Computed values

rhombohedral InGaNAs (space group R3m) by DFT-LDA -> E_form -0.03 eV/atom
rhombohedral MgPO3 (space group R-3) by r²SCAN -> E_form -1.92 eV/atom
orthorhombic Rb2NaAgTiS4 (space group C222) by r²SCAN -> E_form -1.35 eV/atom
cubic MgSc2Ir (space group Fm-3m) by AM05+SOC -> E_form -0.51 eV/atom
TiTaC (space group I41md) by r²SCAN -> E_form -0.70 eV/atom
tetragonal KSrSb (space group P4/nmm) by r²SCAN -> E_form -0.94 eV/atom
tetragonal ZrZnSn2 (space group P4/mmm) by HSE -> E_form -0.19 eV/atom
trigonal Mo3SSe3Te2 (space group P3m1) by r²SCAN+rVV10 -> E_form -0.41 eV/atom